Calculated properties

crystal  space group  system  theory  remark  result
YAgCuCd intermetallic  F-43m  -  rSCAN  -  volume 19.5 Å³/atom
RbYbSe<sub>2</sub> (rubidium ytterbium selenide)  R-3m  +1% biaxial strain in (0001), no Poisson relaxation  r2SCAN meta-GGA  doubtful: two programs disagree under PBEsol  mean in-plane stress, positive in tension 0.993 GPa
Nb<sub>3</sub>WAl<sub>2</sub>C<sub>2</sub> (niobium tungsten aluminum carbide)  P3m1  -  SCAN  -  density of states within about 0.2 eV of the Fermi level 0.352 states/eV per atom
CdSiN2  I-42d  -  DFT (PBEsol)  -  volume 11.8 Å³/atom
Rb2KCu3Bi2  R-3m  -  DFT (PBEsol)  -  energy of formation -0.04 eV/atom
ZrBi<sub>2</sub>Ag<sub>2</sub>O<sub>4</sub>Se<sub>2</sub>  I4/mmm  +1.5% biaxial strain in (001), no Poisson relaxation  r2SCAN meta-GGA  -  mean distance to the nearest neighbour 2.479 Å; shortest distance from O to its first shell of neighbours 2.305 Å; longest distance from O to its first shell of neighbours 2.750 Å
Cu4Al  P213  +2% biaxial strain in the (001) plane  DFT (PBEsol)  -  mean in-plane stress, positive in tension 3.075 GPa
La2PtPd  Pmc21  -  HSE06 hybrid DFT  -  density of states within about 0.2 eV of the Fermi level 0.487 states/eV per atom
Ta3Ir3Ge2Si  P-62m  -  r2SCAN meta-GGA  -  energy of formation -0.53 eV/atom
TiZrHfCo<sub>6</sub>Si<sub>6</sub>  Fmm2  -  r²SCAN+rVV10  -  calculated band gap 0.00 eV
ScCu2O4  I41/a  -  r2SCAN meta-GGA  -  energy of formation -1.82 eV/atom
ordered Mg<sub>0.5</sub>Cd<sub>0.5</sub>Y<sub>3</sub>Sn<sub>2</sub>  P4/mmm  -  AM05  -  density of states within about 0.4 eV of the Fermi level 0.800 states/eV per atom